With MACE-MPA-0 (machine-learned potential), we obtain for Co4Si (#87) (-1.5% axial strain in the [001] direction) (remark: without LO-TO splitting) a highest zone-center phonon frequency of 267 cm-1. With PBEsol, we obtain for MgZn5O6 (#164) (under 6 GPa pressure) a volume of 9.3 Å³/atom. With PBEsol+DMFT, we obtain for MnC2 (#191) (lattice fixed to that of MnB2) a calculated band gap of 0.00 eV. With PBEsol, we obtain for Ba2AgSi (#160) (remark: without LO-TO splitting) a highest zone-center phonon frequency of 236 cm-1.